Simulation summary

crystal & symmetry & case & method & result \\
\hline
CaWO$_{3}$ & Pm$\bar{3}$m, no. 221 & at a pressure of 4 GPa & PBEsol & DOS within ~0.2 eV of E$_{F}$ 0.312 states/eV per atom \\
Sn$_{5}$Ge$_{3}$ & P$\bar{4}$3m, no. 215 & +2.4% (001) biaxial strain, out-of-plane dimension fixed & PBEsol & DOS within ~0.2 eV of E$_{F}$ 0.087 states/eV per atom; strain energy per atom 10.79 meV per atom; half-trace of the in-plane stress tensor (compression negative) 2.368 GPa \\
rhombohedral NiSe & - & - & LDA & DOS within ~0.2 eV of E$_{F}$ 0.512 states/eV per atom \\
Ni2GeSi & P21/m & +2.4% uniaxial strain along [100] & LAK & DOS within ~0.2 eV of E$_{F}$ 0.287 states/eV per atom \\
NiSi$_{2}$ & Fm$\bar{3}$m, no. 225 & - & LDA & DOS within ~0.2 eV of E$_{F}$ 0.291 states/eV per atom; average v$_{F}$ 6.632 10⁵ m/s \\
rock salt SnSb & - & (001) plane strained biaxially by +1% & r2SCAN & DOS within ~0.2 eV of E$_{F}$ 0.415 states/eV per atom; average v$_{F}$ 13.79 10⁵ m/s; strain energy per atom 2.615 meV per atom; half-trace of the in-plane stress tensor (compression negative) 1.457 GPa \\
BiNiO$_{3}$ & R3c, no. 161 & (0001) plane strained biaxially by +1.6% & PBE & DOS within ~0.2 eV of E$_{F}$ 0.526 states/eV per atom; strain energy per atom 4.749 meV per atom; half-trace of the in-plane stress tensor (compression negative) 4.147 GPa \\
TiSb & P6$_{3}$/mmc, no. 194 & - & RPBE & DOS within ~0.2 eV of E$_{F}$ 0.678 states/eV per atom \\